Formula; Space group; Case; Functional; Remark; Result
monoclinic HfO2; P21/c; In on Hf's site next to N on O's site, charge +3, at a 3-fold site of O, C1 symmetry; r²SCAN; -; "interatomic distance d_N–O from the defect N, averaged over 2 adjacent O atoms 1.367 angstrom; net integrated spin magnetization 1 μ_B"
α-Al2O3; R-3c; N on O's site, charge +3, C1 symmetry; RPBE at r2SCAN's lattice; the structure may be metastable in r2SCAN; interatomic distance d_N–O from the defect N, averaged over 2 adjacent O atoms 1.506 angstrom
InGaZnO4; P2/m; N on O's site next to a vacancy of In, Ga and Zn ordered in rows, charge +4, C1 symmetry; HSE06 at r2SCAN's lattice; the structure may be metastable in r2SCAN; interatomic distance d_N–O from the defect N, averaged over 2 adjacent O atoms 1.223 angstrom